PrAg₃Te₃ (R3̄) was studied in a fit to the RPA's screening (on r²SCAN's bands), where its inverse screening length equals 1.21 Å⁻¹.
Sr₅Bi₃O (I4/mcm) was studied in DFT (r2SCAN), where its bulk modulus equals 33 GPa.